Formula; Space group; Theory; Remark; Enthalpy of formation [eV per atom]
Co4Al3GaGe4; I4mm; PET-OMat-S (machine-learned potential); -; -0.30
Cu2SiTi; P4/mmm, No. 123; OFR2; -; -0.28
AuLaPdY; F-43m, No. 216; r2SCAN meta-GGA; -; -0.82
As2BiCd3Sb3Sn3; Cm, No. 8; DFT (PBEsol); -; 0.02
CdMgSe7Zn5; Cm, No. 8; rev-vdW-DF2; doubtful: it includes the strain energy of another functional's geometry; -0.74
Ga2MoRh3; P4/mmm, No. 123; DFT (PBEsol); -; -0.53
AgC4InN4; P-43m, No. 215; WC; -; 0.55
Li2SiZn; F-43m, No. 216; PET-OMat-S (machine-learned potential); -; -0.28